Task: estimate the PBE+U result for NaVO2 in R-3m (+3% biaxial strain in the (001) plane) (remark: not the ground state).
Answer: net magnetization 0.50 μB per atom

Q: What does DFT-PBEsol give for a freestanding sheet of W₂VS₃Se₃?
A: The net magnetization is 0.06 μB per atom.

Task: estimate the optB88-vdW result for VYSe₄ in P6̄m2.
Answer: net magnetization 0.16 μB per atom

Task: estimate the DFT-r2SCAN result for VRbI₂O₈ in P1̄.
Answer: net magnetization 0.00 μB per atom

Task: estimate the DFT-PBEsol result for PbNiCoMn in F4̄3m.
Answer: net magnetization 1.29 μB per atom

Q: What does DFT-r2SCAN give for GeVFeO₄ in P2₁2₁2₁?
A: The net magnetization is 0.00 μB per atom.

Q: What does TPSS give for MoP in F4̄3m?
A: The net magnetization is 0.51 μB per atom.

Task: estimate the DFT-r2SCAN result for CsRb2CoF5 in P4/mbm.
Answer: net magnetization 0.33 μB per atom

Task: estimate the TPSS result for VSe₂ in P3̄m1 (remark: doubtful).
Answer: net magnetization 0.22 μB per atom

Task: estimate the DFT-PBE result for V₃RuO₈ in Cmmm (remark: doubtful).
Answer: net magnetization 0.07 μB per atom

Q: What does PBE+U give for Hg₂MnF₆ in P4₂/mnm?
A: The net magnetization is 0.56 μB per atom.

Task: estimate the LDA+U result for CuLi₃F₆ in R3̄.
Answer: net magnetization 0.20 μB per atom

Q: What does DFT-r2SCAN give for TaTiO₄ in P4̄2₁m (-1.5% (001) biaxial strain)?
A: The net magnetization is 0.17 μB per atom.

Task: estimate the DFT-PBE result for Ga₂Ni₂FeLu₁₂ in I4/mmm.
Answer: net magnetization 0.00 μB per atom

Task: estimate the rev-vdW-DF2 result for NbMnBr₆ in P3̄1m.
Answer: net magnetization 0.50 μB per atom

Task: estimate the DFT-r2SCAN result for Al₂Cr₂K₂O₇ in P3̄m1.
Answer: net magnetization 0.00 μB per atom

Task: estimate the DFT-PBEsol result for Ni₉PtFe₂ in P4/mmm.
Answer: net magnetization 0.99 μB per atom

Task: estimate the DFT-r2SCAN result for NiMnCs₂F₆ in R3m.
Answer: net magnetization 0.20 μB per atom
In the lab, CsMn0.5Ni0.5F3 (alloy, 6H, P63/mmc) shows a saturation moment per atom of 0.088 μB (0 K).

Task: estimate the PBE+U result for Nb₂Zn₂Mn₂O₉ in P3̄c1.
Answer: net magnetization 0.00 μB per atom

Q: What does DFT-PBEsol give for GaFeMnAs in P2₁ (+2.25% (010) biaxial strain)?
A: The net magnetization is 0.76 μB per atom.

Task: estimate the DFT-r2SCAN result for VNiSi in F-43m.
Answer: net magnetization 0.33 μB per atom

Q: What does DFT (LDA) give for Cs4BiVCl12 in P-3m1?
A: The net magnetization is 0.02 μB per atom.

Task: estimate the DFT-PBEsol result for VHfN₂ in P4/mmm (at the lattice parameters of HfNbN₂).
Answer: net magnetization 0.34 μB per atom

Task: estimate the optB86b-vdW result for TiCrCN in Pm.
Answer: net magnetization 0.00 μB per atom

Task: estimate the DFT-PBEsol result for CuCrHfSe4 in P2/m.
Answer: net magnetization 0.43 μB per atom

Task: estimate the PBE+U result for SnMnFe3O7 in P63.
Answer: net magnetization 0.00 μB per atom

Q: What does DFT-PBE give for Cr₂TeO₆ in P4₂/mnm (remark: not the ground state)?
A: The net magnetization is 0.66 μB per atom.

Task: estimate the DFT-PBE result for HfTiCrN₃ in I4mm (shear strain of +4.5% between the [110] and [001] directions).
Answer: net magnetization 0.37 μB per atom

Task: estimate the HSE03 result for Cs2MoCl6 in Fm-3m.
Answer: net magnetization 0.22 μB per atom

Q: What does DFT-r2SCAN give for Fe₄SiO₇ in P3?
A: The net magnetization is 0.08 μB per atom.

Task: estimate the PBE+U result for Mn₄HfPb₅O₁₅ in Cmm2.
Answer: net magnetization 0.49 μB per atom

Task: estimate the DFT-PBE result for Ni₅YSb in Pnma.
Answer: net magnetization 0.00 μB per atom